First-principles data

When monoclinic KZr₂F₈ (C2/m, no. 12) is calculated with r²SCAN, the electrons per atom (filled shells, K 3p) is 6.0, the band centre from the Fermi level (filled shells, K 3p) is -15.03 eV, the electrons per atom (filled shells, Zr 4d) is 1.7, the band centre from the Fermi level (filled shells, Zr 4d) is -7.07 eV, the electrons per atom (filled shells, F 2p) is 5.6 and the band centre from the Fermi level (filled shells, F 2p) is -7.98 eV.
We ran r²SCAN on tetragonal Cu₆MnWSe₈ (P4̄m2, no. 115) and found that its electrons per atom (filled shells, Cu 3d) is 9.7, its band centre from the Fermi level (filled shells, Cu 3d) is -2.89 eV, its electrons per atom (filled shells, Mn 3d) is 5.5, its band centre from the Fermi level (filled shells, Mn 3d) is -2.91 eV, its electrons per atom (filled shells, W 5d) is 5.0 and its band centre from the Fermi level (filled shells, W 5d) is -4.34 eV.
We ran r²SCAN on hexagonal Ta₄AuZnC₂ (P6̄m2, no. 187) and found that its electrons per atom (filled shells, C 2p) is 3.3 and its band centre from the Fermi level (filled shells, C 2p) is -5.18 eV.
When hexagonal BaNi₉As₅ (P6₃/mmc, no. 194) is calculated with r²SCAN, the electrons per atom (filled shells, Ba 5p) is 6.0, the band centre from the Fermi level (filled shells, Ba 5p) is -13.47 eV, the electrons per atom (filled shells, Ni 3d) is 8.9, the band centre from the Fermi level (filled shells, Ni 3d) is -2.07 eV, the electrons per atom (filled shells, As 4s) is 1.7 and the band centre from the Fermi level (filled shells, As 4s) is -12.28 eV.
We ran r²SCAN on rhombohedral Ti₃Ta₃Sn₂ (R32, no. 155) and found that its electrons per atom (filled shells, Sn 5p) is 3.1 and its band centre from the Fermi level (filled shells, Sn 5p) is -3.36 eV.
When orthorhombic PbAl₂Se₂S₂ (Cccm, no. 66) is calculated with r2SCAN+rVV10, the electrons per atom (filled shells, Pb 6s) is 2.0, the band centre from the valence band top (filled shells, Pb 6s) is -6.79 eV, the electrons per atom (filled shells, Pb 6p) is 1.4, the electrons per atom (filled shells, Al 3p) is 1.6, the electrons per atom (filled shells, Se 4p) is 4.6 and the band centre from the valence band top (filled shells, Se 4p) is -1.91 eV.
We ran r2SCAN+U on triclinic BaIn₂CrF₈ (P1̄, no. 2) and found that its electrons per atom (filled shells, Ba 5p) is 5.9, its band centre from the valence band top (filled shells, Ba 5p) is -11.53 eV, its electrons per atom (filled shells, In 5s) is 0.8, its band centre from the valence band top (filled shells, In 5s) is -4.31 eV, its electrons per atom (filled shells, In 5p) is 0.8 and its band centre from the valence band top (filled shells, In 5p) is -4.04 eV.
We ran r²SCAN on Nb₂CAs MAX phase (P6₃/mmc, no. 194) and found that its electrons per atom (filled shells, Nb 4d) is 4.1, its band centre from the Fermi level (filled shells, Nb 4d) is -3.76 eV, its electrons per atom (filled shells, C 2p) is 3.2, its band centre from the Fermi level (filled shells, C 2p) is -4.73 eV, its electrons per atom (filled shells, As 4s) is 1.5 and its band centre from the Fermi level (filled shells, As 4s) is -11.98 eV.
We ran r²SCAN on monoclinic BaAu₄Ge₂ (C2/m, no. 12) and found that its electrons per atom (filled shells, Ba 5p) is 6.0, its band centre from the Fermi level (filled shells, Ba 5p) is -13.53 eV, its electrons per atom (filled shells, Au 5d) is 9.7, its band centre from the Fermi level (filled shells, Au 5d) is -4.44 eV, its electrons per atom (filled shells, Ge 4s) is 1.6 and its band centre from the Fermi level (filled shells, Ge 4s) is -8.71 eV.
We ran r²SCAN on tetragonal Rb₂PbZnO₄ (I4̄, no. 82) and found that its electrons per atom (filled shells, Zn 3d) is 9.9, its band centre from the valence band top (filled shells, Zn 3d) is -4.38 eV, its electrons per atom (filled shells, O 2p) is 5.1 and its band centre from the valence band top (filled shells, O 2p) is -1.75 eV.
We ran r²SCAN on hexagonal CaAl₁₂O₁₉ (calcium hexaaluminate) (P6₃mc, no. 186) and found that its electrons per atom (filled shells, Al 3p) is 0.7, its band centre from the valence band top (filled shells, Al 3p) is -4.42 eV, its electrons per atom (filled shells, O 2p) is 5.2 and its band centre from the valence band top (filled shells, O 2p) is -3.22 eV.
When monoclinic Tl₂AgUS₄ (P2/m, no. 10) is calculated with r2SCAN+rVV10, the electrons per atom (filled shells, Tl 6s) is 1.8, the band centre from the valence band top (filled shells, Tl 6s) is -4.79 eV, the electrons per atom (filled shells, Tl 6p) is 1.0, the electrons per atom (filled shells, Ag 4d) is 9.8, the band centre from the valence band top (filled shells, Ag 4d) is -3.44 eV and the electrons per atom (filled shells, U 6d) is 2.6.
We ran r2SCAN+rVV10 on monoclinic Ac₂SnBr₈ (C2/m, no. 12) and found that its electrons per atom (filled shells, Ac 6d) is 1.6, its electrons per atom (filled shells, Ac 5f) is 0.4, its band centre from the valence band top (filled shells, Ac 5f) is -2.14 eV, its electrons per atom (filled shells, Sn 5s) is 2.0, its band centre from the valence band top (filled shells, Sn 5s) is -4.78 eV and its electrons per atom (filled shells, Sn 5p) is 1.4.
We ran r²SCAN on monoclinic Ti₄RhIr (C2/m, no. 12) and found that its electrons per atom (filled shells, Ti 3d) is 2.9, its band centre from the Fermi level (filled shells, Ti 3d) is -1.72 eV, its electrons per atom (filled shells, Rh 4d) is 8.3, its band centre from the Fermi level (filled shells, Rh 4d) is -3.40 eV, its electrons per atom (filled shells, Ir 5d) is 8.0 and its band centre from the Fermi level (filled shells, Ir 5d) is -3.70 eV.
When Zr3Cu (P4/mmm) is calculated with r²SCAN, the electrons per atom (filled shells, Zr 4d) is 3.1, the band centre from the Fermi level (filled shells, Zr 4d) is -1.57 eV, the electrons per atom (filled shells, Cu 3d) is 9.7 and the band centre from the Fermi level (filled shells, Cu 3d) is -3.49 eV.
We ran r2SCAN+rVV10 on triclinic NaYGe₂Br₈ (P1̄, no. 2) and found that its electrons per atom (filled shells, Y 4d) is 1.7, its electrons per atom (filled shells, Ge 4s) is 1.9, its band centre from the valence band top (filled shells, Ge 4s) is -5.96 eV, its electrons per atom (filled shells, Ge 4p) is 1.6, its electrons per atom (filled shells, Br 4p) is 5.4 and its band centre from the valence band top (filled shells, Br 4p) is -2.01 eV.
We ran r2SCAN+rVV10 on rhombohedral Hg₃In₂Se₆ (R3, no. 146) and found that its electrons per atom (filled shells, Hg 5d) is 9.9, its band centre from the valence band top (filled shells, Hg 5d) is -6.50 eV, its electrons per atom (filled shells, In 5s) is 1.0, its band centre from the valence band top (filled shells, In 5s) is -6.19 eV, its electrons per atom (filled shells, In 5p) is 1.6 and its electrons per atom (filled shells, Se 4p) is 4.7.
When triclinic Ba₂Cu₂FeF₁₂ (P1̄, no. 2) is calculated with r2SCAN+U, the electrons per atom (filled shells, Ba 5p) is 6.0, the band centre from the valence band top (filled shells, Ba 5p) is -10.01 eV, the electrons per atom (filled shells, Cu 3d) is 8.9, the band centre from the valence band top (filled shells, Cu 3d) is -4.54 eV, the electrons per atom (filled shells, Fe 3d) is 5.5 and the band centre from the valence band top (filled shells, Fe 3d) is -6.18 eV.
We ran r²SCAN on hexagonal Hf₆AuSb₂ (P6̄2m, no. 189) and found that its electrons per atom (filled shells, Sb 5p) is 3.6 and its band centre from the Fermi level (filled shells, Sb 5p) is -4.03 eV.
When cubic La₁₂Co₆Au (Im3̄, no. 204) is calculated with r²SCAN, the electrons per atom (filled shells, Au 5d) is 9.7 and the band centre from the Fermi level (filled shells, Au 5d) is -4.21 eV.
We ran r²SCAN on Ba3Zn2(BO3)3F (Pnma) and found that its electrons per atom (filled shells, O 2p) is 5.2, its band centre from the valence band top (filled shells, O 2p) is -2.74 eV, its electrons per atom (filled shells, F 2p) is 5.8 and its band centre from the valence band top (filled shells, F 2p) is -3.22 eV.
When La6CuAl (I4/mmm) is calculated with r²SCAN, the electrons per atom (filled shells, La 5d) is 2.3, the band centre from the Fermi level (filled shells, La 5d) is -1.11 eV, the electrons per atom (filled shells, La 4f) is 0.1, the band centre from the Fermi level (filled shells, La 4f) is -0.76 eV, the electrons per atom (filled shells, Cu 3d) is 9.7 and the band centre from the Fermi level (filled shells, Cu 3d) is -2.75 eV.
When tetragonal Ni₇GaSb₂As₂ (I4/mmm, no. 139) is calculated with r²SCAN, the electrons per atom (filled shells, As 4p) is 3.7 and the band centre from the Fermi level (filled shells, As 4p) is -3.77 eV.
We ran r²SCAN on orthorhombic Eu₂PdH₄ (Pnma, no. 62) and found that its electrons per atom (filled shells, Eu 5d) is 1.4, its band centre from the valence band top (filled shells, Eu 5d) is -3.76 eV, its electrons per atom (filled shells, Eu 4f) is 6.9, its band centre from the valence band top (filled shells, Eu 4f) is -0.27 eV, its electrons per atom (filled shells, Pd 4d) is 9.3 and its band centre from the valence band top (filled shells, Pd 4d) is -3.76 eV.